Relaxed structures from a DFT study of interstitial H near the interface of Al2O3 on cation-terminated In0.5Ga0.5As(001)

They can include metastable forms and reference structures, such as a clean host or a free molecule. Learned potentials proposed many of the starting structures, and made any amorphous part.

A periodic cell (Al58As48Ga28H3In28O98, net moment 1 μB), relaxed in r2SCAN:
263
Lattice="11.849 0 0 0 11.7451 0 0.4268 0.5867 31.418" pbc="T T T"
Ga 9.113 3.129 0.048
In 0.561 0.12 0.143
O 7.978 10.595 0.141
Ga 2.667 3.503 0.331
In 11.464 6.546 0.287
In 6.238 0.01 0.59
Ga 2.986 9.155 0.872
Ga 9.03 9.266 0.923
As 4.331 4.963 1.544
As 7.671 1.878 1.67
As 10.228 4.712 1.677
As 1.726 1.751 1.846
As 1.548 7.504 1.841
As 7.512 7.558 1.794
As 10.585 10.828 1.904
As 4.445 10.635 2.064
In 5.89 3.397 2.999
In 0.044 3.26 3.148
Ga 9.037 0.418 3.24
Ga 8.867 6.137 3.244
Ga 3.032 6.111 3.27
In 0.109 9.16 3.333
Ga 3.03 0.404 3.416
In 6.029 9.002 3.38
As 4.493 1.881 4.7
As 10.321 1.873 4.743
As 1.644 4.666 4.713
As 7.516 4.668 4.686
As 10.31 7.616 4.685
As 7.656 10.613 4.676
As 4.321 7.627 4.777
As 1.71 10.593 4.813
In 6.042 0.326 6.144
Ga 8.976 9.116 6.146
In 11.903 0.343 6.18
Ga 3.047 3.25 6.173
Ga 8.916 3.271 6.187
In 5.979 6.166 6.181
In 11.919 6.175 6.165
Ga 3.046 9.126 6.26
As 1.687 1.784 7.648
As 10.307 4.72 7.645
As 7.594 7.659 7.625
As 10.323 10.579 7.635
As 7.603 1.776 7.672
As 4.393 4.702 7.662
As 1.658 7.639 7.67
As 4.438 10.615 7.653
Ga 3.045 0.311 9.103
Ga 8.972 0.292 9.106
In 5.998 3.245 9.126
In 11.914 3.242 9.102
Ga 3.034 6.169 9.102
Ga 8.957 6.192 9.09
In 6.003 9.116 9.112
In 11.9 9.11 9.115
As 10.341 1.749 10.586
As 4.402 1.771 10.586
As 1.655 4.73 10.57
As 7.611 4.73 10.577
As 4.415 7.607 10.572
As 10.326 7.618 10.592
As 1.659 10.585 10.56
As 7.614 10.565 10.582
In 6.045 0.327 12.029
Ga 3.021 3.258 11.997
Ga 8.985 3.256 12.011
Ga 3 9.066 11.965
Ga 8.951 9.069 12.035
In 11.927 0.28 12.076
In 6.032 6.179 12.079
In 11.929 6.169 12.086
As 4.396 10.522 13.356
As 1.653 1.841 13.485
As 7.63 1.832 13.494
As 4.404 4.682 13.489
As 10.306 10.508 13.506
As 10.355 4.661 13.552
As 7.646 7.611 13.588
As 1.663 7.669 13.55
Ga 3.072 0.287 14.731
Ga 8.988 0.316 14.892
Ga 3.046 6.145 14.926
In 5.976 9.155 14.899
In 5.963 3.213 14.993
In 11.931 3.234 15.098
Ga 9.01 6.081 15.057
In 11.798 9.006 15.058
As 1.613 10.708 16.192
As 4.5 1.481 16.312
As 7.469 10.767 16.31
As 4.49 7.577 16.384
As 10.375 1.597 16.496
As 7.642 4.551 16.518
As 1.767 4.729 16.48
As 10.377 7.445 16.679
Ga 2.887 9.061 17.403
Ga 8.759 9.11 17.501
Ga 3.071 2.925 17.59
In 6.413 6.45 17.776
In 0.439 0.484 17.993
Ga 8.886 2.846 17.983
In 6.096 0.398 18.246
O 1.517 8.005 18.152
In 0.476 6.191 18.288
O 7.384 8.157 18.398
O 1.624 2.134 18.552
O 7.877 1.5 18.899
O 4.348 3.322 18.918
H 9.639 3.719 19.026
O 2.802 10.028 19.089
O 8.766 10.147 19.139
O 3.373 5.992 19.492
O 4.356 0.686 19.571
Al 1.358 8.982 19.589
O 5.728 10.223 19.68
O 0.717 4.626 19.753
Al 4.6 4.825 19.766
O 6.089 5.816 19.773
Al 7.227 9.291 19.764
O 11.501 9.319 19.854
O 11.726 11.738 19.942
Al 1.161 2.961 20.033
Al 10.226 10.636 20.115
Al 4.054 10.774 20.127
Al 4.365 2.243 20.522
O 11.812 6.959 20.493
Al 8.082 1.456 20.703
O 11.509 2.485 20.83
O 6.312 2.181 20.874
O 2.293 8.304 20.936
O 2.611 2.925 21.043
Al 3.11 6.787 20.972
O 9.644 0.488 21.083
Al 0.475 5.501 21.247
O 7.219 8.192 21.204
Al 6.226 6.681 21.341
O 4.78 3.995 21.353
Al 11.032 8.339 21.357
O 8.599 3.066 21.51
O 9.613 9.588 21.46
Al 11.498 0.817 21.609
O 3.245 10.597 21.803
O 7.399 11.876 21.832
Al 6.748 3.656 21.918
Al 10.331 3.255 21.952
O 2.151 5.633 21.993
O 4.57 6.871 21.955
O 4.312 1.212 22.117
O 10.981 4.887 22.238
O 1.312 0.907 22.404
Al 6.019 1.083 22.431
Al 3.095 4.033 22.406
O 6.951 5.41 22.354
O 9.907 7.384 22.459
Al 8.507 8.535 22.502
O 0.381 9.019 22.539
Al 2.204 9.223 22.46
Al 9.06 11.404 22.73
Al 2.938 12.081 22.832
O 10.936 11.408 22.998
O 11.034 2.289 23.266
O 6.543 2.6 23.347
Al 10.286 6.015 23.482
O 1.641 3.697 23.59
O 2.944 8.063 23.609
O 4.184 4.665 23.694
O 8.553 9.944 23.679
Al 1.059 2.027 23.794
Al 3.833 6.488 23.761
Al 11.866 10.207 23.826
O 8.875 1.04 23.922
O 7.645 7.666 23.86
Al 7.25 5.968 24.054
O 1.848 10.293 24.068
O 8.961 5.16 24.239
H 6.317 11.117 24.247
O 6.124 12.072 24.181
O 2.903 1.187 24.407
O 11.778 6.346 24.412
Al 7.355 1.613 24.552
O 5.356 6.772 24.605
Al 1.193 5.074 24.687
Al 10.331 1.613 24.901
Al 2.467 8.933 25.073
Al 8.238 8.904 25.11
O 12.129 1.39 25.23
Al 5.075 4.483 25.212
O 6.811 4.702 25.213
O 2.641 5.919 25.196
O 11.053 9.547 25.242
O 6.364 9.575 25.359
O 9.54 7.564 25.552
Al 8.542 4.062 25.675
Al 11.462 7.752 25.689
Al 5.462 8.097 25.75
O 10.253 3.291 25.789
Al 3.803 1.337 25.936
O 7.851 2.406 25.987
O 4.707 2.922 26.022
O 1.302 8.308 26.203
O 3.808 8.689 26.182
O 1.046 4.277 26.272
O 9.771 12.19 26.29
O 8.551 9.67 26.725
Al 10.317 10.478 26.718
Al 6.177 10.724 26.705
O 4.749 11.779 26.717
Al 0.816 1.011 26.835
O 4.564 5.338 26.818
O 6.64 7.423 26.944
Al 2.633 5.101 26.958
O 11.213 6.541 27.031
Al 9.455 6.601 27.023
Al 11.449 3.623 27.091
O 12.15 11.142 27.059
O 2.474 1.438 27.15
O 8.733 5.029 27.178
Al 8.539 1.283 27.404
O 7.049 12.048 27.486
Al 2.655 8.075 27.588
Al 4.874 3.72 27.754
O 11.606 2.021 27.858
O 1.963 6.44 27.948
Al 5.656 6.36 28.049
Al 7.676 8.636 28.103
O 3.105 3.829 28.155
O 10.849 9.454 28.224
O 6.05 9.663 28.174
O 4.215 7.521 28.406
O 8.694 2.682 28.465
O 6.286 4.691 28.466
Al 12.158 6.19 28.453
O 8.978 7.408 28.457
Al 5.463 0.583 28.568
O 4.946 2.24 28.638
Al 0.443 10.366 28.605
Al 8.04 4.249 28.676
O 11.782 4.478 28.674
O 2.065 9.533 28.668
Al 3.08 2.028 28.794
O 9.36 12.087 28.898
O 3.75 12.001 29.235
Al 10.775 1.304 29.29
Al 5.222 8.601 29.354
O 6.422 7.322 29.536
Al 10.04 8.464 29.487
O 8.421 9.492 29.489
O 11.523 7.216 29.669
O 11.926 11.707 29.739
Al 3.074 10.531 29.78
Al 8.156 11.177 29.81
O 1.722 2.179 29.93
O 6.53 11.939 29.959
Al 0.647 3.575 30.066
O 8.536 4.769 30.298
O 4.282 9.444 30.53
O 10.944 2.643 30.562
H 4.052 3.446 30.698
O 1.45 4.751 31.082
O 10.454 8.779 31.203
In 7.065 6.245 31.344
O 2.206 10.768 31.277

A periodic cell (Al58As48Ga28H3In28O98, charge +1), relaxed in HSE06:
263
Lattice="11.849 0 0 0 11.7451 0 0.4268 0.5867 31.418" pbc="T T T"
In 6.477 5.608 0.005
In 0.479 0.107 0.08
Ga 9.084 3.146 0.119
O 7.917 10.607 0.115
Ga 2.655 3.323 0.245
In 11.429 6.58 0.277
In 6.142 0.01 0.449
Ga 2.913 9.122 0.802
Ga 8.973 9.266 0.87
As 4.393 4.715 1.534
As 7.637 1.785 1.647
As 10.259 4.701 1.675
As 7.517 7.447 1.73
As 1.687 1.665 1.822
As 1.547 7.45 1.819
As 10.566 10.76 1.895
As 4.431 10.571 1.976
In 0.049 3.197 3.135
In 5.936 3.239 3.09
Ga 9.024 0.347 3.226
Ga 3.11 6.069 3.197
Ga 8.878 6.063 3.245
In 6.001 8.932 3.293
In 0.094 9.094 3.327
Ga 3.017 0.313 3.375
As 1.694 4.614 4.632
As 7.639 10.514 4.621
As 4.472 1.762 4.709
As 10.318 1.813 4.719
As 7.525 4.608 4.695
As 10.308 7.549 4.673
As 4.347 7.565 4.742
As 1.697 10.526 4.792
In 6.046 0.218 6.135
In 0.102 6.1 6.119
Ga 8.968 9.05 6.135
In 11.899 0.284 6.168
Ga 3.047 3.187 6.156
Ga 8.931 3.206 6.191
In 5.985 6.107 6.183
Ga 3.036 9.057 6.237
As 1.677 1.729 7.631
As 7.597 1.7 7.645
As 4.395 4.639 7.646
As 10.341 4.659 7.62
As 1.654 7.569 7.646
As 7.591 7.602 7.621
As 4.438 10.53 7.641
As 10.321 10.517 7.616
Ga 8.968 0.229 9.103
Ga 3.047 0.25 9.088
In 5.999 3.174 9.109
In 11.918 3.181 9.109
Ga 3.034 6.106 9.1
Ga 8.979 6.134 9.074
In 11.897 9.043 9.098
In 6.002 9.051 9.123
As 7.619 4.666 10.544
As 1.658 10.52 10.536
As 4.408 1.707 10.575
As 10.343 1.687 10.579
As 1.651 4.672 10.574
As 4.416 7.546 10.573
As 10.331 7.563 10.59
As 7.603 10.513 10.583
In 6.041 0.274 12.045
Ga 3.024 3.195 11.999
Ga 8.98 3.197 12.009
Ga 3.004 9.02 11.972
Ga 8.944 9.015 12.042
In 6.054 6.118 12.059
In 11.932 6.119 12.094
In 11.932 11.955 12.061
As 4.398 10.474 13.38
As 1.657 1.756 13.478
As 7.624 1.782 13.507
As 4.432 4.626 13.47
As 10.35 4.612 13.547
As 10.305 10.465 13.503
As 1.655 7.632 13.555
As 7.624 7.566 13.593
Ga 3.06 11.963 14.781
Ga 3.098 6.126 14.894
In 5.966 9.11 14.94
Ga 8.99 12.011 14.913
In 5.967 3.172 15.011
In 11.899 3.128 15.06
Ga 8.991 6.033 15.055
In 11.798 8.99 15.066
As 4.516 1.435 16.349
As 1.588 10.67 16.258
As 7.463 10.732 16.338
As 1.844 4.582 16.352
As 4.45 7.561 16.432
As 10.373 1.547 16.532
As 7.617 4.534 16.539
As 10.368 7.405 16.662
Ga 2.817 9.016 17.529
Ga 8.759 9.086 17.549
Ga 3.108 2.868 17.66
In 6.389 6.441 17.807
Ga 8.856 2.809 18
In 0.539 6.043 18.021
In 0.461 0.476 18.07
O 1.466 7.886 18.21
In 6.069 0.373 18.302
O 7.359 8.151 18.419
O 1.623 2.164 18.615
O 7.823 1.498 18.945
O 4.337 3.362 18.994
H 9.62 3.702 19.024
O 2.736 9.954 19.15
O 8.721 10.152 19.177
O 4.309 0.712 19.631
O 3.436 6.094 19.625
O 0.744 4.739 19.717
Al 1.167 8.673 19.738
O 5.685 10.261 19.669
Al 4.597 4.865 19.838
O 6.093 5.846 19.823
Al 7.177 9.313 19.756
O 11.386 9.362 19.869
O 11.65 11.792 19.979
Al 1.175 3.054 20.069
Al 3.972 10.781 20.132
Al 10.162 10.701 20.152
Al 4.368 2.269 20.597
O 11.967 7.183 20.618
Al 8.035 1.504 20.756
O 11.497 2.568 20.806
O 6.288 2.235 20.924
O 2.354 8.361 21.034
O 9.59 0.551 21.121
O 2.617 3.044 21.107
Al 3.214 6.883 21.116
Al 0.57 5.638 21.206
O 7.205 8.256 21.216
O 4.795 4.078 21.443
Al 6.241 6.739 21.379
Al 10.964 8.459 21.429
O 8.597 3.137 21.502
O 9.564 9.693 21.545
Al 11.447 0.905 21.618
O 3.203 10.687 21.825
Al 10.339 3.358 21.918
Al 6.76 3.712 21.889
O 7.361 11.966 21.936
O 2.191 5.72 22.045
O 11.042 4.995 22.142
O 4.652 7.008 22.128
O 4.314 1.278 22.202
O 7.053 5.454 22.307
O 1.268 1.008 22.384
Al 3.143 4.172 22.474
O 9.848 7.446 22.49
Al 8.443 8.62 22.537
O 0.338 9.161 22.549
Al 2.163 9.335 22.492
Al 6.001 1.144 22.605
Al 8.996 11.48 22.798
Al 2.88 12.164 22.821
O 10.87 11.541 23.07
O 11.053 2.428 23.257
O 6.537 2.774 23.381
Al 10.402 6.069 23.422
O 1.703 3.808 23.662
O 2.845 8.212 23.701
O 8.481 9.975 23.739
Al 1.076 2.131 23.791
O 4.244 4.914 23.784
O 7.484 7.67 23.849
Al 11.813 10.323 23.842
O 8.873 1.196 23.931
Al 7.566 5.924 23.932
Al 3.79 6.704 23.984
O 1.777 10.47 24.065
O 9.132 5.131 24.19
O 6.203 0.524 24.373
O 2.823 1.325 24.368
O 11.809 6.417 24.417
H 5.832 7.705 24.44
Al 7.387 1.818 24.577
Al 1.237 5.175 24.749
Al 10.361 1.688 24.865
O 5.096 7.373 24.99
Al 2.38 9.166 25.12
O 12.132 1.473 25.222
Al 5.184 4.463 25.19
O 6.889 4.9 25.169
Al 8.097 8.942 25.165
O 11.023 9.595 25.235
O 2.642 6.054 25.312
O 9.455 7.563 25.52
O 6.348 9.62 25.518
Al 8.657 4.148 25.715
Al 11.404 7.813 25.672
O 10.309 3.361 25.796
Al 3.705 1.45 25.886
Al 6.128 11.32 25.855
O 7.874 2.572 26.044
O 4.743 2.933 25.958
O 1.23 8.363 26.173
O 9.777 0.516 26.255
O 1.086 4.377 26.324
O 3.584 9.187 26.354
Al 5.29 8.552 26.529
O 4.63 11.861 26.575
O 8.638 9.696 26.719
Al 10.303 10.529 26.706
Al 0.763 1.07 26.838
O 4.653 5.298 26.78
Al 2.691 5.187 27.019
O 11.168 6.632 27.037
O 6.774 7.447 27.049
O 2.419 1.525 27.127
Al 11.489 3.689 27.096
Al 9.399 6.684 27.05
O 12.111 11.2 27.074
O 8.797 5.055 27.244
O 6.983 12.114 27.222
Al 8.516 1.294 27.351
Al 2.514 8.209 27.529
Al 4.907 3.657 27.71
O 11.593 2.096 27.871
Al 5.773 6.256 27.958
O 1.972 6.534 28.004
O 4.311 7.596 28.01
Al 7.71 8.79 28.021
O 3.172 3.87 28.166
O 5.983 9.524 28.199
O 10.81 9.506 28.249
Al 5.422 12.184 28.349
O 6.367 4.565 28.377
Al 12.144 6.249 28.433
O 4.933 2.14 28.532
O 8.894 2.668 28.517
O 8.934 7.45 28.506
Al 12.195 10.47 28.65
Al 8.096 4.211 28.711
O 11.788 4.536 28.679
O 1.92 9.551 28.704
Al 3.094 2.002 28.768
O 9.264 12.062 28.811
O 3.728 11.925 29.125
Al 10.562 1.468 29.222
Al 5.161 8.459 29.34
Al 10.024 8.482 29.484
O 8.376 9.489 29.517
O 6.076 6.994 29.683
O 11.486 7.219 29.68
Al 3.034 10.493 29.722
O 11.756 11.826 29.737
Al 8.119 11.167 29.783
O 6.504 11.917 29.809
O 1.734 2.18 29.907
Al 0.637 3.569 30.035
O 8.318 4.738 30.427
O 4.149 9.298 30.462
O 10.888 2.724 30.561
H 4.118 3.282 30.67
O 1.49 4.68 31.077
O 10.442 8.794 31.196
O 2.179 10.791 31.22

A periodic cell (Al58As48Ga28H3In28O98, net moment 1 μB), relaxed in HSE06:
263
Lattice="11.849 0 0 0 11.7451 0 0.4268 0.5867 31.418" pbc="T T T"
In 6.511 5.638 0.026
In 0.504 0.101 0.076
Ga 9.085 3.129 0.074
O 7.873 10.582 0.126
Ga 2.67 3.305 0.238
In 11.418 6.608 0.273
In 6.146 0.049 0.463
Ga 2.93 9.16 0.845
Ga 8.971 9.267 0.844
As 4.401 4.729 1.526
As 7.656 1.805 1.657
As 10.265 4.7 1.653
As 1.695 1.668 1.836
As 1.55 7.467 1.823
As 7.536 7.459 1.757
As 10.563 10.767 1.877
As 4.443 10.616 2.013
In 0.058 3.219 3.122
In 5.944 3.263 3.084
Ga 9.039 0.363 3.22
Ga 3.115 6.081 3.186
Ga 8.902 6.067 3.245
In 6.016 8.957 3.297
In 0.097 9.112 3.318
Ga 3.027 0.342 3.399
As 1.699 4.634 4.634
As 7.652 10.539 4.628
As 4.485 1.795 4.722
As 10.331 1.834 4.715
As 7.536 4.626 4.698
As 4.352 7.585 4.736
As 10.319 7.568 4.677
As 1.697 10.544 4.795
In 6.057 0.243 6.137
In 0.114 6.124 6.121
Ga 8.978 9.072 6.134
In 11.907 0.309 6.167
Ga 3.055 3.216 6.159
Ga 8.941 3.224 6.187
In 5.994 6.133 6.174
Ga 3.045 9.077 6.231
As 7.606 1.726 7.649
As 1.684 1.755 7.631
As 4.404 4.671 7.646
As 10.346 4.684 7.62
As 1.664 7.597 7.649
As 7.596 7.627 7.619
As 10.329 10.545 7.616
As 4.443 10.555 7.64
Ga 3.053 0.277 9.087
Ga 8.978 0.258 9.103
In 6.008 3.206 9.108
In 11.927 3.209 9.106
Ga 3.044 6.136 9.1
Ga 8.983 6.16 9.072
In 6.009 9.077 9.119
In 11.91 9.079 9.096
As 1.659 10.558 10.544
As 4.411 1.742 10.569
As 10.35 1.72 10.579
As 1.659 4.704 10.568
As 7.617 4.701 10.55
As 4.423 7.577 10.574
As 10.342 7.593 10.578
As 7.612 10.541 10.578
In 6.047 0.307 12.031
Ga 3.03 3.231 11.997
Ga 8.989 3.234 12.008
Ga 3.006 9.048 11.969
Ga 8.961 9.045 12.031
In 11.94 0.258 12.074
In 6.047 6.147 12.074
In 11.939 6.152 12.088
As 4.397 10.513 13.361
As 1.653 1.823 13.488
As 7.625 1.818 13.491
As 10.361 4.65 13.544
As 4.417 4.659 13.485
As 10.318 10.493 13.497
As 7.648 7.593 13.578
As 1.664 7.655 13.552
Ga 3.075 0.279 14.757
Ga 8.99 0.299 14.889
Ga 3.056 6.127 14.932
In 5.988 9.147 14.894
In 5.969 3.202 15.007
In 11.933 3.231 15.099
Ga 9.019 6.073 15.064
In 11.81 9.008 15.064
As 1.604 10.712 16.219
As 4.509 1.481 16.338
As 7.461 10.767 16.308
As 4.504 7.569 16.374
As 10.369 1.602 16.487
As 7.639 4.553 16.524
As 1.768 4.715 16.489
As 10.393 7.444 16.673
Ga 2.904 9.057 17.409
Ga 8.764 9.111 17.495
Ga 3.076 2.918 17.637
In 6.415 6.451 17.797
In 0.418 0.512 18.008
Ga 8.87 2.828 18.005
O 1.533 8.008 18.157
In 6.098 0.398 18.279
In 0.504 6.198 18.305
O 7.382 8.166 18.384
O 1.625 2.135 18.587
O 7.853 1.5 18.928
O 4.345 3.339 18.95
H 9.636 3.721 19.021
O 2.845 10.017 19.086
O 8.772 10.157 19.117
O 3.388 6.024 19.519
O 4.365 0.707 19.598
Al 1.383 8.992 19.592
O 5.754 10.262 19.67
O 0.74 4.632 19.762
Al 4.593 4.841 19.796
O 6.082 5.835 19.785
Al 7.241 9.299 19.753
O 11.54 9.352 19.851
O 11.664 11.778 19.928
Al 1.177 2.967 20.076
Al 10.215 10.642 20.125
Al 4.066 10.796 20.142
O 11.813 6.964 20.462
Al 4.406 2.252 20.579
Al 8.041 1.483 20.75
O 11.495 2.508 20.827
O 6.304 2.214 20.901
O 2.297 8.323 20.949
Al 3.125 6.815 21.001
O 9.602 0.492 21.11
O 2.628 2.938 21.091
Al 0.484 5.521 21.245
O 7.229 8.205 21.185
Al 11.041 8.345 21.336
O 4.781 4.027 21.38
Al 6.228 6.712 21.353
O 9.621 9.536 21.401
O 8.601 3.101 21.5
Al 11.455 0.845 21.615
O 3.194 10.637 21.78
Al 10.327 3.288 21.948
Al 6.742 3.69 21.911
O 7.383 11.943 21.926
O 2.147 5.665 21.991
O 4.583 6.929 21.981
O 4.34 1.197 22.171
O 10.989 4.915 22.233
O 1.275 0.936 22.383
Al 3.097 4.088 22.436
O 6.962 5.441 22.353
O 9.93 7.394 22.466
Al 8.529 8.552 22.486
O 0.371 9.044 22.526
Al 2.184 9.257 22.463
Al 6.018 1.091 22.615
Al 9.02 11.497 22.8
Al 2.898 12.119 22.811
H 5.554 9.833 22.877
O 10.903 11.437 23.004
O 11.039 2.334 23.262
O 6.56 2.695 23.356
Al 10.311 6.036 23.49
O 1.638 3.751 23.608
O 2.914 8.104 23.622
O 4.186 4.762 23.695
O 8.585 9.963 23.654
Al 1.061 2.068 23.785
Al 3.839 6.567 23.8
O 7.636 7.693 23.828
Al 11.839 10.224 23.807
O 8.885 1.158 23.953
Al 7.309 5.992 24.039
O 1.821 10.33 24.057
O 8.981 5.185 24.243
O 6.214 0.466 24.384
O 2.826 1.287 24.356
O 11.782 6.363 24.44
Al 7.38 1.776 24.589
Al 1.214 5.113 24.723
O 5.308 6.822 24.732
Al 10.339 1.695 24.915
Al 8.211 8.946 25.088
Al 2.43 8.978 25.083
O 12.118 1.464 25.234
Al 5.064 4.665 25.24
O 6.824 4.794 25.24
O 2.658 5.948 25.245
O 11.055 9.565 25.232
O 6.39 9.556 25.404
O 9.506 7.574 25.547
Al 8.561 4.152 25.718
Al 11.431 7.776 25.7
O 10.266 3.372 25.798
Al 3.723 1.474 25.88
Al 5.426 8.169 25.892
Al 6.119 11.24 25.868
O 7.87 2.525 26.046
O 4.644 3.043 25.965
O 1.275 8.319 26.203
O 3.755 8.766 26.202
O 9.781 0.514 26.291
O 1.061 4.317 26.307
O 4.616 11.83 26.545
O 8.627 9.71 26.68
Al 10.318 10.517 26.691
Al 0.771 1.058 26.836
O 4.55 5.372 26.898
Al 2.643 5.117 27.012
O 2.424 1.495 27.119
Al 11.453 3.673 27.095
O 11.163 6.579 27.052
Al 9.4 6.666 27.052
O 6.595 7.482 27.081
O 12.126 11.186 27.057
O 6.984 12.065 27.221
O 8.73 5.066 27.253
Al 8.489 1.307 27.381
Al 2.63 8.104 27.583
Al 4.869 3.681 27.731
O 11.584 2.075 27.875
O 1.945 6.465 27.975
Al 7.659 8.855 28.021
Al 5.615 6.346 28.122
O 3.12 3.822 28.202
O 10.853 9.464 28.204
Al 12.136 6.216 28.444
O 4.191 7.575 28.393
O 6.09 9.712 28.44
Al 5.444 12.137 28.356
O 4.932 2.115 28.472
O 8.753 2.697 28.525
O 6.267 4.637 28.475
O 8.887 7.482 28.46
Al 0.402 10.413 28.603
Al 8.005 4.247 28.719
O 11.778 4.505 28.686
O 1.996 9.537 28.673
Al 3.103 1.966 28.753
O 9.267 12.092 28.848
O 3.741 11.915 29.139
Al 10.64 1.376 29.242
Al 10.014 8.489 29.449
Al 5.219 8.571 29.419
O 8.473 9.531 29.493
O 11.469 7.2 29.677
O 11.804 11.756 29.723
O 6.191 7.115 29.752
Al 3.058 10.483 29.75
Al 8.091 11.179 29.78
O 6.534 12.042 29.839
O 1.738 2.131 29.914
Al 0.655 3.535 30.018
O 8.314 4.762 30.442
O 10.902 2.676 30.554
O 4.202 9.383 30.573
H 4.143 3.246 30.688
O 1.5 4.639 31.073
O 10.446 8.792 31.18
O 2.172 10.781 31.237
